Crystal & System & Method & Remark & Result \\
\hline
Si(111) with a monolayer of H (one on each outermost Si atom) & etch step (*Si)SiHCl2 → *SiH + SiCl2(g) (SiCl2 leaving), simulation box with 1.15 nm² in-plane area & HSE06-D3(BJ)//r2SCAN+rVV10 & its k-points omit Γ, so the gap may be too wide & computed E$_g$ of the thin slab before reaction, surface states included 1.85 eV; slab valence band maximum (VBM) including surface states, relative to vacuum, before reaction -5.57 eV; slab conduction band minimum (CBM) including surface states, relative to vacuum, before reaction -3.72 eV; computed electronic gap of the thin slab model at the TS geometry, counting surface states 1.82 eV; computed HOMO–LUMO gap of the thin slab after the step (including surface states, any gaseous product removed) 1.85 eV; vacuum-aligned highest occupied level of the product slab, free of gaseous products -5.27 eV \\
a-SiO$_2$ (4.1 Si-CH$_3$/nm²) & etch step (*O)3Si(CH3) + HCl(g) → (*O)3SiCl + CH4(g) (HCl replacing CH3), scission of the 1.85 Å bond at the Si with starting bonds Si-O 1.62, 1.64, 1.67 Å and Si-C 1.85 Å, in-plane cell area 1.45 nm² & HSE06-D3(BJ)//r2SCAN+rVV10 & may include the release of crowding strain; one patch of a glass that a learned potential made; one site of one small amorphous model & computed HOMO–LUMO gap of the thin slab after the step (including surface states, any gaseous product removed) 7.02 eV; vacuum-aligned highest occupied level of the product slab, free of gaseous products -8.21 eV; bottom of the slab's unoccupied states relative to vacuum at the end of the step, with any evolved gas removed -1.19 eV \\
(10$\bar{1}$0) surface of β-Si$_3$N$_4$ covered with NH$_2$ (4.5 nm⁻²) and NH (4.5 nm⁻²) & reaction NH2* + aniline → NHPh* + NH3 (surface group's replacement), simulation box cross-sectional area: 1.32 nm2 & HSE06-D3(BJ)//r2SCAN+rVV10 & - & computed thin-slab E$_g$ including surface states prior to reaction 4.67 eV; highest occupied orbital energy E$_{HOMO}$ of the unreacted slab (vacuum level at zero) -5.52 eV; lowest unoccupied orbital energy of the unreacted slab on the vacuum scale -0.85 eV; computed HOMO–LUMO gap of the thin slab after reaction (including surface states, any gaseous by-product removed) 4.46 eV; vacuum-aligned highest occupied eigenvalue of the slab in the final state without any gas-phase product -5.41 eV; position of the reacted slab's lowest empty electronic state relative to E$_{vac}$ after release of any product gas -0.95 eV \\
pristine monoclinic ZrO$_2$(001) & etch step HF(g) → F (on 1 Zr) + H (on 1 O) (HF splitting its H-F bond, starting over Zr and O), simulation box with 1.07 nm² in-plane area & HSE06-D3(BJ)//r2SCAN+rVV10 & the surface is metastable, as it has a lower form & computed E$_g$ of the thin slab before reaction, surface states included 5.05 eV; slab valence band maximum (VBM) including surface states, relative to vacuum, before reaction -8.05 eV; slab conduction band minimum (CBM) including surface states, relative to vacuum, before reaction -3.00 eV; computed band gap of the thin slab with adsorbed products, including surface states 5.02 eV \\
otherwise H-terminated 4H-SiC(000$\bar{1}$) & reaction H(g) + SiH3* → SiH2* + H2(g) (abstraction by a radical) at a surface C atom, adsorbate on an adjacent C: H, cell area: 0.98 nm² & HSE06-D3(BJ)//r2SCAN+rVV10 & its k-points omit Γ, so the gap may be too wide & computed thin-slab E$_g$ including surface states prior to reaction 3.81 eV; highest occupied orbital energy E$_{HOMO}$ of the unreacted slab (vacuum level at zero) -4.96 eV; lowest unoccupied orbital energy of the unreacted slab on the vacuum scale -1.14 eV; computed HOMO–LUMO gap of the thin slab after reaction (including surface states, any gaseous by-product removed) 2.57 eV; vacuum-aligned highest occupied eigenvalue of the slab in the final state without any gas-phase product -4.95 eV; position of the reacted slab's lowest empty electronic state relative to E$_{vac}$ after release of any product gas -2.38 eV \\
Si$_{0.5}$Ge$_{0.5}$(100)-2×1 with one H saturating the dangling bond of each dimer atom & etch step (*Si)2SiF2 + HF(g) + H2O(g) → (*Si)SiF3 + *SiH + H2O(g) (HF breaking the Si-Si back bond, with H2O as the proton's relay; once the site has reacted with 1 HF), initial d(Si–F) = 1.60 and 1.61 Å, d(Si–Si) = 2.34 and 2.35 Å at the reacting Si, 2.35 Å bond cleaved, 1.22 nm² supercell & r2SCAN+rVV10 & its k-points omit Γ, so the gap may be too wide; one random arrangement of the alloy & computed E$_g$ of the thin slab before reaction, surface states included 1.72 eV; computed electronic gap of the thin slab model at the TS geometry, counting surface states 1.58 eV; computed HOMO–LUMO gap of the thin slab after the step (including surface states, any gaseous product removed) 1.80 eV \\
Ge(100)-(2×1), with one H on each dimer atom & etch step (*Ge)GeF3 + H2O(g) → *GeH + GeF3(OH)(g) (H2O breaking the last Ge-Ge back bond; once the site has reacted with 2 HF), 1.28 nm² cell & HSE06-D3(BJ)//r2SCAN+rVV10 & its k-points omit Γ, so the gap may be too wide; may include the relief of strain in an etched pit & computed HOMO–LUMO gap of the thin slab after the step (including surface states, any gaseous product removed) 1.88 eV; vacuum-aligned highest occupied level of the product slab, free of gaseous products -5.14 eV; bottom of the slab's unoccupied states relative to vacuum at the end of the step, with any evolved gas removed -3.26 eV \\
clean Si(001)-2×1, with its top layer of Sb & reaction Al (adatom) + Sb (top layer) → Al (top layer) + Sb (adatom) (incorporation of an adatom), simulation box cross-sectional area: 2.36 nm2 & HSE06-D3(BJ)//r2SCAN+rVV10 & its k-points omit Γ, so the gap may be too wide & computed gap of the thin slab with its surface states (with Al as an adatom) 0.93 eV; highest occupied level of the slab (with Al as an adatom, relative to vacuum) -4.81 eV; lowest unoccupied level of the slab (with Al as an adatom, relative to vacuum) -3.89 eV; computed gap of the thin slab with its surface states (with Al in the top layer, and the Sb atom that it displaced as an adatom nearby) 1.25 eV; highest occupied level of the slab (with Al in the top layer, and the Sb atom that it displaced as an adatom nearby, relative to vacuum) -5.53 eV; lowest unoccupied level of the slab (with Al in the top layer, and the Sb atom that it displaced as an adatom nearby, relative to vacuum) -4.28 eV \\